Calculated properties

crystal & symmetry & case & theory & remark & result & experimental value \\
\hline
CdAlSbS & R3m & - & HSE06+D3 & - & computed band gap 1.10 eV & - \\
Rb₃Ba₄Ca₈Si₅As₂ & P4/mmm & - & r2SCAN+rVV10 & - & bulk modulus 20 GPa & - \\
RbCu3Ni4(P2O6F)(P2O7)3 & P1 & - & r2SCAN+U & - & density 3.96 g/cm³; energy above competing phases 56 meV/atom & - \\
Ti₄TaGe₃ & I4/mcm & (411) facet & r2SCAN meta-GGA & - & work function 3.96 eV & - \\
KNbTe₂ & P6₃/mmc & - & r2SCANh & - & magnetic moment 0.00 μB per atom & - \\
Hf₂CuGe₃Te & P4/nmm & - & r2SCAN+rVV10 & - & bulk modulus 65 GPa & - \\
Na₆Li₁₆Au₇ & Fm-3m & - & r2SCAN meta-GGA & - & formation energy -0.34 eV per atom & - \\
Ta₂O₅ & C2/m & zirconium incorporated on the tantalum sublattice & derived from HSE06, and from the study of a defect (r2SCAN, against HSE06's band edges, with one trapped carrier's self-interaction removed) & - & distance of the dopant's acceptor level from the nearer band edge 0.77 eV & - \\
Lu2O2Te & Pnma & - & r2SCAN meta-GGA & - & volume 19.1 Å³ per atom & - \\
MoGeSi & Cmcm & - & r2SCAN meta-GGA & - & formation energy -0.26 eV per atom & - \\
HfCd & P4/mmm & - & r2SCAN meta-GGA & - & magnetic moment 0.00 μB per atom & - \\
LiCuAl & P3m1 & - & r2SCAN meta-GGA & - & bulk modulus 82 GPa & - \\
GeSeS & P21/c & - & HSE06 hybrid DFT & - & computed least direct gap 2.94 eV; computed band gap with spin-orbit coupling 2.58 eV & - \\
LiFeIr₃Al & Amm2 & (001) facet & r2SCAN meta-GGA & - & surface energy 2.26 J/m² & - \\
Ru₂PoTe₃ & R-3 & - & r2SCAN+rVV10 & - & shear modulus 81 GPa; Young's modulus 199 GPa & - \\
beta-TiBr₃ & - & - & r2SCAN+rVV10 & - & formation energy -1.44 eV per atom & TiBr3 (BiI3 type, R-3): formation enthalpy -131.5 kcal/mol (298 K) \\
MgZrAs2 & P63mc & - & r2SCAN meta-GGA & - & magnetic moment 0.00 μB per atom & - \\
TiPd₃ & P6₃/mmc & - & DFT-LDA & - & magnetic moment 0.00 μB per atom & - \\
Cs₄Ta₇Se₁₄ & P6₃/m & - & r2SCAN meta-GGA & - & formation energy -1.06 eV per atom & - \\
HgCdZn₂Ti₉N₈ & P3m1 & - & r2SCAN meta-GGA & - & density 6.79 g/cm³; energy above competing phases 22 meV/atom; cohesive energy 5.55 eV/atom; states at Fermi level 0.47 per eV per atom & - \\
CeTbSe₃ & R3c & - & HSE06 hybrid DFT & 4f levels left out & computed band gap 2.99 eV & - \\
K5ErMo4O16 & C2/c & - & r2SCAN meta-GGA & - & density 3.85 g/cm³; energy above competing phases 0 meV/atom & - \\
V₂MnB₂ & P4/mbm & (201) facet, non-spin-polarized & r2SCAN meta-GGA & - & work function 4.85 eV & - \\
Ge₇Se₃ & Amm2 & - & HSE06 hybrid DFT & - & computed band gap 0.00 eV & - \\
NbMoS3 & P6322 & - & r2SCAN meta-GGA & - & shear modulus 82 GPa; Young's modulus 201 GPa & - \\
AlNbCl₈ & Cmcm & start: r²SCAN & GW (G0W0@r2SCAN) & - & computed band gap 4.76 eV & - \\
VCoSi & Pnma & - & r2SCAN meta-GGA & - & bulk modulus 194 GPa & - \\
CaMgAsI & P3m1 & - & HSE06 hybrid DFT & - & computed band gap 2.73 eV & - \\
LiHgZnInS₄ & I-4 & - & r2SCAN+rVV10 & - & formation energy -0.85 eV per atom & - \\
Hf2In & P63/mmc & - & r2SCAN meta-GGA & - & density 11.55 g/cm³; energy above competing phases 70 meV/atom; cohesive energy 5.19 eV/atom; states at Fermi level 0.67 per eV per atom & - \\
Sr₂CaSc₂O₆ & I4/mmm & - & r2SCAN meta-GGA & - & computed least direct gap 3.35 eV & - \\
Mg₃ZnO₄ & P4/mmm & (110) facet & r2SCAN meta-GGA & - & surface energy 1.02 J/m² & - \\